r²SCAN gives a Zn atom (neighbours O at 1.93, 1.98, 2.05 and 2.20 Å; nearest metal Ga at 2.78 Å; 1.87 Å from the defect) at an O vacancy (charge +1; the missing O was bonded to 1 In, 1 Ga and 2 Zn; nearest metals Zn at 1.9 Å, Ga at 2.0 Å, In at 2.5 Å, Zn at 2.9 Å and Ga at 3.7 Å) in amorphous InGaZnO4 quenched at 3 K/ps (remark: not checked against measurements; a learned potential made the glass; the isotropic part lacks core polarization; this form is never the stable one in HSE06) an isotropic ⁶⁷Zn hyperfine coupling of 33.1 MHz, a principal ⁶⁷Zn hyperfine value (smallest in size) of 25.2 MHz, a principal ⁶⁷Zn hyperfine value (middle in size) of 31.3 MHz and a principal ⁶⁷Zn hyperfine value (largest in size) of 42.8 MHz.